{"compound": "W(C2H5)Cl4* → WCl4* + C2H5* on W(110)", "method": "optB88-vdW//rev-vdW-DF2", "remark": "this method puts whole depositions too far uphill", "reaction energy E_rxn, non-interacting separate adsorbates [eV]": -0.50}
{"compound": "Mo(110) with 3.6 Br per nm² on its terrace", "system": "etch step *MoBr2 + *Br → MoBr3(g) (the Mo is an adatom, and takes Br from the terrace), 1.12 nm² cell", "method": "rev-vdW-DF2//r2SCAN+rVV10", "remark": "not checked against measurements", "E(adsorbed product, lowest form found) − E(reactant state) [eV]": 0.41}
{"compound": "reaction SiH4* + Br* → SiH3* + HBr* on Si-terminated NbSi2(10-12)", "method": "RPBE//rev-vdW-DF2", "remark": "not checked against measurements", "reaction energy E_rxn, non-interacting separate adsorbates [eV]": 0.99}
{"compound": "elementary step cyclo[CCH2CH2CHCHCH2CHCH]* → cyclo[CCCH2CH2CHCHCH2CH]* + H* on the Rh(211) surface", "method": "optB88-vdW//rev-vdW-DF2", "remark": "not checked against measurements", "reaction energy E_rxn, non-interacting separate adsorbates [eV]": -0.11}
{"compound": "the reaction Si(CH3)2(OC(CF3)(CHC(CF3)(O)))* → Si(CH3)(OC(CF3)(CHC(CF3)(O)))* + CH3* on Ir(111)", "method": "optB88-vdW//rev-vdW-DF2", "remark": "not checked against measurements", "reaction energy E_rxn, non-interacting separate adsorbates [eV]": -0.33}
{"compound": "a-HfO2 with a surface OH coverage of 6.7 per nm²", "system": "reaction Hf(NMe2)4 → HfC8H24N4(H)* (in which the surface's O-H bond parts, with what it took from the surface in brackets; Hf(NMe2)4 = tetrakis(dimethylamido)hafnium) at a full inhibitor layer of (diethylamino)trimethylsilane (bound by SiMe3(NEt2) + H* → SiC3H9* + C4H11N; 2.5 per nm²), 1.19 nm² supercell", "method": "HSE06-D3(BJ)//r2SCAN+rVV10", "remark": "not checked against measurements; a product has no bond to the surface, and might desorb; one patch of a glass that a learned potential made", "reaction energy with the products still adsorbed, referenced to the separated reactants [eV]": -0.83}
{"compound": "hydrogenated amorphous SiC with 42 atomic percent hydrogen (simulated as Si40C44H60)", "system": "reaction Si-Si + HF → Si-F + H-Si of one molecule with one Si-Si bond, at a single typical bond 2.21 Å long, where the attacked atom has 1 Si–H, 2 Si–C and 1 Si–Si bonds and the leaving atom has 3 Si–C and 1 Si–Si, its back-bonds at 88°, 100° and 115° to the reacting bond", "method": "r2SCAN on r2SCAN+rVV10 geometries", "remark": "the same calculation in r2SCAN+rVV10 missed its lab check on reaction energies; the glass is a bond-switching model; other bonds change too; the attacked bond doesn't fully break", "energy of reaction from the separated gas molecule and glass, negative when energetically favored [eV]": 0.00}
{"compound": "P-doped silica glass (PSG, atomic P/Si = 1/8, Si32P4O74 supercell)", "system": "reaction P=O + H2O → P(OH)-OH of one molecule with one P=O bond, lowest identified by screening such bonds", "method": "r2SCAN+rVV10", "remark": "this method missed its lab check on reaction energies; the glass is a bond-switching model", "energy of reaction from the separated gas molecule and glass, negative when energetically favored [eV]": -0.16}
{"compound": "the reaction BO* → B* + O* on Si-terminated tetragonal MoSi2(112)", "method": "r2SCAN+rVV10//rev-vdW-DF2", "remark": "not checked against measurements; the surface itself rearranges; an adsorbed atom has sunk below the surface", "reaction energy E_rxn, non-interacting separate adsorbates [eV]": 0.23}
{"compound": "TiSi2(131) surface step CH2NH2(ad) → CH2NH(ad) + H(ad) (Strukturbericht C54, Si/Ti-terminated, cell edges a < b < c)", "method": "r2SCAN+rVV10//rev-vdW-DF2", "remark": "not checked against measurements", "reaction energy E_rxn, non-interacting separate adsorbates [eV]": -0.08}
{"compound": "surface reaction CH2CO* + O* ⟶ CHCO* + OH* on the Pt(111) slab", "method": "RPBE//rev-vdW-DF2", "remark": "not checked against measurements", "reaction energy E_rxn, non-interacting separate adsorbates [eV]": -0.03}
{"compound": "a-SiO2 with a surface OH coverage of 4.1 per nm²", "system": "reaction O-[C3H9Si]* + RuCp2 → O-Ru(C5H5)* + [C3H9Si]C5H5 (RuCp2 = bis(cyclopentadienyl)ruthenium) at a full inhibitor layer of (dimethylamino)trimethylsilane (bound by SiMe3(NMe2) + H* → SiC3H9* + C2H7N; 2.8 per nm²), 1.45 nm² supercell", "method": "rev-vdW-DF2//r2SCAN+rVV10", "remark": "not checked against measurements; one patch of a glass that a learned potential made; the slab has a lower form", "reaction energy with the products still adsorbed, referenced to the separated reactants [eV]": 2.47, "ΔEr for non-interacting reactants going to non-interacting products [eV]": 3.55}
{"compound": "loss of one F atom from adsorbed CF2 to the Ru(0001) surface, leaving CF* and F*", "method": "optB88-vdW//rev-vdW-DF2", "remark": "not checked against measurements", "reaction energy E_rxn, non-interacting separate adsorbates [eV]": -1.30}
{"compound": "splitting of surface-bound SiHOC(CH3)(CHC(CH3)(O)) into acac* and SiH* on the Ni/Si-terminated (111) facet of NiSi", "system": "acac: acetylacetonate", "method": "rev-vdW-DF2", "remark": "not checked against measurements", "reaction energy E_rxn, non-interacting separate adsorbates [eV]": -0.67}
{"compound": "conversion of adsorbed Ti(NH3)I to adsorbed Ti(NH2)(HI) on the N/Ti-terminated TiN(100) surface", "method": "r2SCAN+rVV10//rev-vdW-DF2", "remark": "this method puts whole depositions too far uphill", "reaction energy E_rxn, non-interacting separate adsorbates [eV]": 1.44}
{"compound": "AlN(0001) with 3/4 ML NH2 and 1/4 ML NH3 on the top-layer Al atoms", "system": "reaction N-H* + Mo(NtBu)2(NMe2)2 → N-Mo(NtBu)2(NMe2)* + HNMe2 (Mo(NtBu)2(NMe2)2 = bis(tert-butylimido)bis(dimethylamido)molybdenum), 1.00 nm² supercell", "method": "optB88-vdW//r2SCAN+rVV10", "remark": "not checked against measurements; the gaseous product is hardly bound there; the polar slab has an unscreened field", "reaction energy with the products still adsorbed, referenced to the separated reactants [eV]": 0.03}